Simulation summary

- alpha-PbO2-type GeO2 (Pbcn): HSEsol theoretical smallest direct gap 3.912 eV; vs experiment: GeO2 (rutile, P42/mnm): band gap 4.68 eV
- Ta2PtPd (Cmmm), +1.5% equibiaxial strain in (001), other strain components zero: PBEsol average DOS within approximately ±0.2 eV of the Fermi level 0.649 states/eV per atom, average Fermi velocity 5.377 10⁵ m/s, mean in-plane stress σ∥ (positive = tensile) 8.437 GPa
- Hf2C (P-31m): PBEsol theoretical band gap 0.00 eV
- Ti2IrSi3 (P4/mmm), same cell size and shape as Ru2IrSi3: rev-vdW-DF2 theoretical band gap 0.00 eV
- Nb2WCN2 (Amm2), strained +4.5% in shear between [010] and [001]: r²SCAN lowest q = 0 optical phonon frequency ν_opt (minus sign if imaginary) 157.9 cm⁻¹
- YInSi2O7 (C2): r²SCAN directionally averaged hole effective mass (harmonic mean) 2.506 m_0, largest normal-mode wavenumber at the simulation cell's Brillouin-zone center 1078 cm⁻¹
- PbSnSSe (P2/m), +1.6% biaxial strain in the (010) plane, other dimensions held: HSE06 theoretical smallest direct gap 0.285 eV, E_strain 6.207 meV per atom, mean in-plane stress σ∥ (positive = tensile) 2.109 GPa
- Sc2RuIr (P4/mmm): r²SCAN (remark: without LO-TO splitting) highest optical phonon frequency at Γ 332 cm⁻¹
- ZrGe2O6 (Cm): MACE-MPA-0 (machine-learned potential) (remark: doubtful; without LO-TO splitting) highest optical phonon frequency at Γ 766 cm⁻¹
- LuRhH6 (R-3m): LDA (remark: without LO-TO splitting) highest optical phonon frequency at Γ 2007 cm⁻¹
- Y2BiO2 (I4/mmm): PBEsol (remark: without LO-TO splitting) highest optical phonon frequency at Γ 535 cm⁻¹
- CsLiHgF6 (P312): PET-MAD-S 1.6 (machine-learned potential) lowest q = 0 optical phonon frequency ν_opt (minus sign if imaginary) 52.02 cm⁻¹
- CdHfO3 (R-3): SevenNet-0 (machine-learned potential) cell volume per atom 13.6 Å³/atom
- Nb3IrNi2 (P4/mmm): r²SCAN average DOS within approximately ±0.4 eV of the Fermi level 0.901 states/eV per atom
- 1T-HfS2: PET-MAD-S 1.6+D3(BJ) (machine-learned potential) cell volume per atom 22.4 Å³/atom
- Ca2CdTe3 (P-3m1), same cell size and shape as Ca2MgTe3: HSE06 theoretical band gap 1.82 eV
- AgZnGa6 (P4/mmm), same cell size and shape as MgZnGa6: PET-OMat-S (machine-learned potential) (remark: without LO-TO splitting) highest optical phonon frequency at Γ 127 cm⁻¹
- AuAsTe4 (C2/m), P = 4.5 GPa: r²SCAN (remark: without LO-TO splitting) highest optical phonon frequency at Γ 167 cm⁻¹
- ordered WSe1.25Te0.75 (P3m1), uniaxial [1-100] strain of +3%: r²SCAN theoretical smallest direct gap 0.402 eV
- CuAl3As2S2 (P-4m2): LDA E_form -0.67 eV/atom
- LiAlS2 (I-42d): r²SCAN lowest q = 0 optical phonon frequency ν_opt (minus sign if imaginary) 139.3 cm⁻¹, mean high-frequency relative permittivity 3.997, n∞ (orientational average) 1.999, Δn (ne − no) 0.032
- InAl6P7 (Imm2): vdW-DF2 cell volume per atom 22.4 Å³/atom
- Rh4NiIrAl6 (I4/mmm): HSE06 elastic stiffness c33 355.6 GPa, elastic stiffness c44 121.8 GPa, Poisson's ratio (Voigt–Reuss–Hill average) 0.295, longitudinal wave velocity of the polycrystalline aggregate 6.312 km/s, speed of sound (shear waves, polycrystal) 3.405 km/s, Debye temperature ΘD from the average sound velocity 481.7 K
- TaNbRu (I4mm): mBEEF average DOS within approximately ±0.2 eV of the Fermi level 0.823 states/eV per atom, average Fermi velocity 4.180 10⁵ m/s
- ordered BaSrTiTe3.5Se0.5 (P1): PET-OMat-S (machine-learned potential) Debye temperature ΘD from the average sound velocity 142.5 K
- Hg2MnZnS2Se2 (Cm): HSE06 (remark: not the ground state) largest atomic spin magnetic moment 4.526 μB, E_mix (ref. HgZnSSe and HgMnSSe, both Cm) -5.247 meV per atom
- RbSrCaO6I (R3), P = 10 GPa: r2SCAN+D4 (remark: without LO-TO splitting) highest optical phonon frequency at Γ 784 cm⁻¹
- LuWN3 (Ama2): PBEsol Debye temperature ΘD from the average sound velocity 367.5 K
- NiCu3Mg2 (P-3m1): PBEsol lowest q = 0 optical phonon frequency ν_opt (minus sign if imaginary) 52.66 cm⁻¹
- Zn7S4Se3 (R3m): PET-OMat-S (machine-learned potential) elastic stiffness c44 26.18 GPa, Poisson's ratio (Voigt–Reuss–Hill average) 0.290, longitudinal wave velocity of the polycrystalline aggregate 4.784 km/s, speed of sound (shear waves, polycrystal) 2.604 km/s, Debye temperature ΘD from the average sound velocity 310.3 K
- MoNiAl2 (P4mm): PBEsol theoretical band gap 0.00 eV
- rutile TiO2, strained +1.8% in shear between [110] and [001]: HSE06+BSE refractive index at 589 nm including excitonic effects 2.725; vs experiment: unstrained TiO2 (rutile, P42/mnm): refractive index 2.7 (pigment)